Simulation summary

Au2Ag (Immm), (010) face, d_slab = 10.2 Å
functional: PET-OMAD-S (machine-learned potential)
surface energy: 1.2 J/m2

Pd3Au2CuSn6 (P-3m1), Ga substituting for Au, 25% Ga
functional: DFT-PBE
lattice constant a: 4.242 Å
lattice constant c: 16.50 Å
mean distance from the doped site to its 8 nearest neighbours: 2.823 Å
change in volume per atom: 0.230 %

Zn3SiSe (P3m1), sheet, 3-layer
functional: DFT (LDA)
density of states within about 0.2 eV of the Fermi level: 0.179 states/eV per atom

In6P5As (Cm)
functional: DFT-PBEsol
hole mass (harmonic mean over directions): 0.088 m_e
shear modulus (Hill average): 31.77 GPa
Young's modulus (Hill average): 82.16 GPa

GaBNP (R3m), (11-20) face, d_slab = 4.8 Å
functional: HSE06@PBE
electron affinity: 4.5 eV

TaHfTe4 (P-3m1)
functional: r²SCAN+D3(BJ)
density of states within about 0.4 eV of the Fermi level: 0.410 states/eV per atom

Al4GaP4As (Cm), neutral Vac(Al) (site 4 of 4), relative to the pure elements, supercell of 30 atoms
functional: SevenNet-0 (machine-learned potential)
formation energy: 3.1 eV

WSSe (P-3m1), sheet, 4-layer
functional: rev-vdW-DF2
hole mass (harmonic mean over directions): 0.731 m_e